Q: What does CCSD(T)//ωB97X-D3(BJ) give for the reaction of Al(CH3)3 with HCl to form Al(CH3)2Cl and CH4 in the gas phase?
A: The enthalpy of reaction at 298 K is -174.3 kJ/mol.

Task: estimate the ωB97M-V//ωB97X-D3(BJ) result for the gas-phase ligand exchange Pt(MeCp)(CH3)3 + SiH2Cl2 → PtH(MeCp)(CH3)2 + SiHCl2CH3 (remark: not checked against measurements).
Answer: enthalpy of reaction at 298 K -75.2 kJ/mol, reaction free energy ΔG at 100 °C and 1 bar -77.7 kJ/mol, reaction free energy ΔG at 200 °C and 1 bar -78.9 kJ/mol, reaction free energy ΔG at 300 °C and 1 bar -80.1 kJ/mol and reaction free energy ΔG at 400 °C and 1 bar -81.4 kJ/mol

Task: estimate the rev-vdW-DF2//PBE0-D3(BJ) result for the gas-phase reaction SiCl3N(C(CH3)(NCH(CH3)2))(CH(CH3)2) → SiCl3N(C(CH3)(NCHCH3))(CH(CH3)2) + CH3 (remark: not checked against measurements).
Answer: reaction enthalpy at 298 K 297.1 kJ/mol

Task: estimate the CCSD(T)//PBE0-D3(BJ) result for the gas-phase reaction TeH(SiMe3) → Te + SiHMe3 (remark: not checked against measurements; spin-orbit coupling is treated only roughly).
Answer: reaction enthalpy at 298 K 165.9 kJ/mol